Compound  Theory  Poisson's ratio (Voigt–Reuss–Hill average)  Longitudinal sound velocity v_l (polycrystalline) [km s⁻¹]  Polycrystalline transverse sound velocity [km s⁻¹]  Debye temperature from elastic constants [K]  experiment
strontiofluorite (SrF2)  PBEsol  0.295  5.221  2.817  372.2  Poisson's ratio 0.29 (cubic, polycrystal, 293 K), longitudinal speed of sound 5.208 km/s (fluorite, 300 K, Hill average of single-crystal constants, ultrasonic pulse), transverse speed of sound 2.856 km/s (fluorite, 295 K, Hill average of single-crystal constants, ultrasonic pulse), Debye temperature 378 K (cubic, single crystal)